Simulation summary

formula, symmetry, system, method, S at carrier concentration 1e+18 cm⁻³ and T = 300 K [μV K⁻¹], S at carrier concentration 1e+19 cm⁻³ and T = 300 K [μV K⁻¹], S at carrier concentration 1e+20 cm⁻³ and T = 300 K [μV K⁻¹]
CaAlF5, P21/c, electrons, r2SCAN with spin–orbit coupling, -422, -230, -75